First-principles data

Na2ScTiO4 [P2/m] was studied in DFT (r2SCAN), where its spin polarization near the Fermi level equals 99.26 % and its largest single-site spin moment (m_max) equals 0.803 μ_B.
Al₂S₃Te₂ [C2/m, No. 12] was studied in HSE06+D3 (remark: doubtful), where its hole effective mass (harmonic mean over directions) equals 0.239 m₀.
Within DFT-PBEsol, Ca₂CdO₃ [Immm, No. 71] (in the Ca₂MgO₃ lattice) is found to have a K_0 of 176 GPa.
Within AM05, Ag₂GeMgTe₄ [C2, No. 5] (remark: doubtful: it includes the strain energy of another functional's geometry) is found to have a relative energy vs. I4̄2m ordering of -7.035 meV atom⁻¹.